Task: estimate the GAM result for the (101) face of tetragonal Au2In in I4/mcm (d_slab = 11.4 Å).
Answer: DOS near EF (about ±0.2 eV) 0.391 states/eV per atom

Q: What does HSE06 give for rhombohedral Mg2LaZn2Sn2 in R-3m?
A: The DOS near EF (about ±0.2 eV) is 0.227 states/eV per atom.

Q: What does r²SCAN give for the (010) face of monoclinic Y4CuIn in P21/m (d_slab = 10.4 Å)?
A: The DOS near EF (about ±0.2 eV) is 1.082 states/eV per atom.

Task: estimate the r²SCAN result for a (100) film of ScAlGe (about 8 Å thick (on the ordered crystal's own axes), with Tl for the outermost Al).
Answer: DOS near EF (about ±0.2 eV) 0.511 states/eV per atom

Q: What does mBEEF give for the (100) face of tetragonal MoPt3 in I4/mmm (d_slab = 5.8 Å)?
A: The DOS near EF (about ±0.2 eV) is 1.087 states/eV per atom.

Q: What does PBEsol give for rhombohedral BaCu in R-3m?
A: The DOS near EF (about ±0.2 eV) is 0.661 states/eV per atom and the average electron speed at the Fermi level is 3.618 10⁵ m/s.

Task: estimate the LDA result for the (010) face of orthorhombic Nb2WRuO8 in Cmmm (d_slab = 6.9 Å).
Answer: DOS near EF (about ±0.2 eV) 0.468 states/eV per atom

Q: What does PBEsol give for the (110) face of tetragonal BaCaZn in I4mm (d_slab = 13.6 Å)?
A: The DOS near EF (about ±0.2 eV) is 0.982 states/eV per atom.

Q: What does r²SCAN give for a slab model of the (100) surface of Sc2Pt2Ga (~8 Å thick, indexed on the ordered crystal's axes, outermost Ga replaced by In)?
A: The DOS near EF (about ±0.2 eV) is 0.628 states/eV per atom.

Q: What does r²SCAN give for the (010) face of monoclinic Ti3Se4 in C2/m (d_slab = 5.2 Å)?
A: The DOS near EF (about ±0.2 eV) is 0.573 states/eV per atom.

Task: estimate the LDA result for a slab model of the (100) surface of Sr2RhCuO6 (film thickness ~10 Å).
Answer: DOS near EF (about ±0.2 eV) 0.567 states/eV per atom, spin polarisation of the electronic states near the Fermi level -14.07 % and highest spin moment of any atom 0.884 μ_B

Q: What does WC give for ReB2-type WB2 in P63/mmc?
A: The DOS near EF (about ±0.2 eV) is 0.123 states/eV per atom.

Q: What does optB86b-vdW give for the (10-11) face of AlB2-type MgB2 in P6/mmm (d_slab = 8.5 Å)?
A: The DOS near EF (about ±0.2 eV) is 0.262 states/eV per atom.

Task: estimate the HISS result for YAg2In in Fm-3m.
Answer: DOS near EF (about ±0.2 eV) 0.265 states/eV per atom and average electron speed at the Fermi level 8.712 10⁵ m/s

Task: estimate the HSE12 result for the (110) face of tetragonal Ti2Fe in I4/mmm (d_slab = 12.5 Å).
Answer: DOS near EF (about ±0.2 eV) 0.449 states/eV per atom

Q: What does mBEEF give for a slab model of the (110) surface of Sr3Zn2Sn4 (~9 Å thick, indexed on the ordered crystal's axes, outermost Sn replaced by Pb)?
A: The DOS near EF (about ±0.2 eV) is 0.501 states/eV per atom.

Task: estimate the r²SCAN result for the (101) face of tetragonal Mn3B2 in P4/mbm (d_slab = 6.4 Å).
Answer: DOS near EF (about ±0.2 eV) 0.627 states/eV per atom, spin polarisation of the electronic states near the Fermi level 18.08 % and highest spin moment of any atom 3.476 μ_B

Q: What does r²SCAN give for the (10-10) face of hexagonal BaMgAu in P-62m (d_slab = 21.0 Å)?
A: The DOS near EF (about ±0.2 eV) is 0.713 states/eV per atom.

Q: What does r²SCAN give for the (100) face of monoclinic Au3Sn2Sb in C2/c (d_slab = 10.2 Å)?
A: The DOS near EF (about ±0.2 eV) is 0.291 states/eV per atom.

Q: What does GAM give for the (11-20) face of rhombohedral ordered InTe0.5Se0.5 in R-3m (d_slab = 6.4 Å)?
A: The DOS near EF (about ±0.2 eV) is 0.496 states/eV per atom.

Q: What does HSE06 give for the (010) face of orthorhombic Y4AlSe2 in Cmcm (d_slab = 13.2 Å)?
A: The DOS near EF (about ±0.2 eV) is 0.657 states/eV per atom.

Q: What does HISS give for the (110) face of cubic TaO in Pm-3m (d_slab = 12.8 Å)?
A: The DOS near EF (about ±0.2 eV) is 0.220 states/eV per atom.

Q: What does PBEsol give for tetragonal ScTi4In5 in P4/mmm (remark: doubtful)?
A: The DOS near EF (about ±0.2 eV) is 0.791 states/eV per atom, the spin polarisation of the electronic states near the Fermi level is 7.87 % and the highest spin moment of any atom is 0.434 μ_B.

Task: estimate the HSE06 result for tetragonal Mg4FeRh5 in P4/mmm.
Answer: DOS near EF (about ±0.2 eV) 0.277 states/eV per atom, spin polarisation of the electronic states near the Fermi level 2.80 % and highest spin moment of any atom 3.703 μ_B